Crystal	Symmetry	System	Functional	Magnetic moment per atom [μB/atom]
Rb2MnF6	Fm-3m	+1.6% biaxial strain in the (111) plane	PBEsol	0.33
VPd₃Ni₂SiGe₂	Pm, No. 6	+2.4% biaxial strain parallel to (001), zero out-of-plane strain	PBEsol	0.17
VO2	I4/m	-	PBEsol	0.33
MnZnSe₂	C2/m, No. 12	+2% (001) biaxial strain	LDA	0.00